DFT results

PBEsol predicts that La4NiGa3 (Pmm2) has a density of states within about 0.4 eV of the Fermi level of 1.019 states/eV per atom.
HSE06 predicts that a Ba dopant on a Ca site (site 2 of 3) in ordered Sr0.25Ca0.75HfO3 (Pm) (on 1 of 6 sublattice sites) has a substitution energy of 0.62 eV.
HSE06 predicts that a slab model of the (0001) surface of Mg3La (around 8 angstroms thick, outermost lanthanum swapped out for cadmium) has a work function of 3.35 eV.
r2SCAN+SOC predicts that a Sb dopant on a Sn site in fluorite-type PtSn2 (on 1 of 16 sublattice sites) has a density of states within about 0.4 eV of the Fermi level of 0.346 states/eV per atom.
HSE06 predicts that a Sn dopant on a Ga site (site 2 of 3) in Y2RuNi3Ga4 (P-4m2) (on 1 of 16 sublattice sites) has a density of states within about 0.4 eV of the Fermi level of 0.405 states/eV per atom.
PBEsol gives Ca4Mg6Zn3In (P1) a density of states within about 0.4 eV of the Fermi level of 0.558 states/eV per atom and an energy of mixing from Ca2Mg3Zn2 and Ca2Mg3In2 in the C2/m structure of 4.263 meV/atom.
PBEsol predicts that InGaNSb (Pmn21) has a bulk modulus of 76 GPa.
PBEsol gives an Ag dopant on a Cu site in Cu2Cr3SbS8 (R-3m) (on 1 of 4 sublattice sites) a substitution energy of 0.54 eV.
HSE06 gives Mg4Au3Cu (R-3m) a density of states within about 0.4 eV of the Fermi level of 0.247 states/eV per atom.
r²SCAN gives Li substituting for Al in NiAs-type AlP (P63/mmc) (1 in 18) a lattice constant a of 3.596 Å, a lattice constant c of 5.691 Å, a mean distance from the doped site to its 6 nearest neighbours of 2.582 Å and a change in volume per atom of 0.037 %.
PBEsol predicts that a slab model of the (110) surface of Zr4FeAg (around 9 angstroms thick, outermost zirconium swapped out for titanium) has a work function of 3.38 eV.
HSE06 predicts that a neutral As-on-Al antisite (site 3 of 6) in GaAl6PAs6 (R3m) (42-atom cell) has a theoretical gap between filled and empty levels of 0.704 eV.
N12 predicts that the (110) surface of YbIr (Pm-3m) (9.3 Å film) (remark: doubtful: this method may have relaxed the cell to another structure than the given one) has a surface energy of 1.32 J/m².
LDA gives the V5Ru2(100) surface (C2/m) (slab thickness = 9.3 Å) a theoretical band gap of 0.00 eV.
rVV10 predicts that a nanosheet of LiZnCl3 (C2/m) (2-layer stack) has a cleavage energy of 0.26 J/m².
r²SCAN predicts that a neutral Ir-on-Al antisite defect in ordered FeIr2Ga0.5Al0.5 (P4/mmm) (32-atom supercell) has a density of states within about 0.4 eV of the Fermi level of 0.406 states/eV per atom, a spin polarisation near the Fermi level of -33.53 %, a net spin moment of the cell of 35.72 μB and a largest spin moment on one atom of 3.456 μB.
LDA predicts that ordered CaMgSi0.75Ge0.25 (I4mm) (remark: doubtful: it includes the strain energy of another functional's geometry) has an energy of mixing from CaMgGe and CaMgSi in the P4/nmm structure of 0.038 meV/atom.
r²SCAN predicts that Si substituting for As (site 1 of 5) in In2Al5P2As5 (R3m) (1 in 20) has a substitution energy of 2.35 eV.
LDA gives the KCaAs(100) surface (P4/nmm) (slab thickness = 5.1 Å) an electron affinity of 2.10 eV.
HISS predicts that a neutral Ga vacancy in BaPt2Ga2 (I4/mmm) (25-atom cell) has a density of states within about 0.4 eV of the Fermi level of 0.407 states/eV per atom.
HSE06 predicts that a neutral missing N atom (next to 1 Cr, 4 Nb and 1 Ti) in Cr2Ti2NbN5 (I4mm) (50-atom supercell) (remark: not the ground state; doubtful) has a net spin moment of the cell of 26.25 μB.
vdW-DF3-opt1 predicts that Zn substituting for Cu in chalcopyrite CuInSe2 (I-42d) (1 in 10) (remark: doubtful: it includes the strain energy of another functional's geometry) has a substitution energy of -0.20 eV.
PET-OMAD-S (machine-learned potential) predicts that TaNb2W6Al3 (Immm) (remark: doubtful: it relaxed to a cell whose proportions differ from the given one's by over 8%) has a highest zone-centre vibration of the computed cell of 333.0 cm⁻¹ and an energy of mixing from TaW2Al and NbW2Al in the Fm-3m structure of -1.617 meV/atom.
HSE06 predicts that a slab model of the (100) surface of NbW8 (around 10 angstroms thick, outermost tungsten swapped out for molybdenum) has a work function of 3.85 eV.
HSE06 predicts that the Nb8Ge(110) surface (Fmmm) (slab thickness = 8.3 Å) has a density of states within about 0.2 eV of the Fermi level of 0.675 states/eV per atom.
PBEsol predicts that a neutral missing Ru atom in MgSc2Ru4Al (P4/mmm) (32-atom supercell) has a density of states within about 0.4 eV of the Fermi level of 0.986 states/eV per atom.
optB88-vdW gives SrS3 (Aea2) a volume of 25.1 Å³ per atom.
r²SCAN gives the TiCo(100) surface (Pnma) (slab thickness = 7.8 Å) a work function of 3.36 eV.
r²SCAN predicts that Ba3Hf3As2P4 (P-1) has a bulk modulus of 74 GPa.
r²SCAN predicts that a neutral Ti-on-Pd antisite defect in TiPdCuIn (F-43m) (32-atom supercell) has a mean outward shift of the defect site's first shell of neighbours of 0.040 Å and a largest shift of a host atom of 0.082 Å.
HSE12s gives ordered HfS0.4Se1.2Te0.4 (P3m1) a density of states within about 0.4 eV of the Fermi level of 0.130 states/eV per atom.
AM05 gives Mg3Pb4S3Se4 (Cm) a theoretical widest gap near the Fermi level of 0.337 eV and a theoretical gap between filled and empty levels of 0.337 eV.